## zinc-blende Ge0.5Si0.5 (F-43m)
r²SCAN results
dE_g/dT near 300 K (fixed lattice, r2SCAN phonons): -0.264 meV/K

## CaAl2C2 (P-3m1)
r²SCAN results
dE_g/dT near 300 K (fixed lattice, r2SCAN phonons): -0.127 meV/K